Computed values

Calculations on Ni5Al6 (space group Immm, No. 71) with DFT-r2SCAN yield an average energy of a set of vacancies of 1.13 eV.
With DFT-PBEsol, we obtain for La4Ir (space group Pbcm, No. 57) an average energy of a set of vacancies of 1.09 eV.
Calculations on hexagonal niobium disilicide with DFT-r2SCAN yield an average energy of a set of vacancies of 2.46 eV.
With DFT-r2SCAN, we obtain for HfBeSi (space group P63/mmc, No. 194) an average energy of a set of vacancies of 1.99 eV.
With DFT-r2SCAN, we obtain for HfTi2C3 (space group Immm, No. 71) (remark: sensitive to the supercell) an average energy of a set of vacancies of 3.18 eV.
With DFT-r2SCAN, we obtain for LaNi2In (space group Pmma, No. 51) an average energy of a set of vacancies of 1.03 eV.
Calculations on GdNi2Al (space group P63/mmc, No. 194) with DFT-r2SCAN yield an average energy of a set of vacancies of 1.80 eV.
With DFT-r2SCAN, we obtain for NaPbBi2 (space group Cmm2) an average energy of a set of vacancies of 0.37 eV.
With DFT-r2SCAN, we obtain for LaCu11Al (space group C2/m, No. 12) an average energy of a set of vacancies of 1.11 eV.
With DFT-r2SCAN, we obtain for CoNi7Si8 (space group Pm, No. 6) an average energy of a set of vacancies of 1.49 eV.
With r²SCAN+rVV10, we obtain for Ca2Rh (space group Fm-3m) an average energy of a set of vacancies of 0.96 eV.
Calculations on ScMn6Ge6 (space group P6/mmm, No. 191) with DFT-r2SCAN yield an average energy of a set of vacancies of 1.84 eV.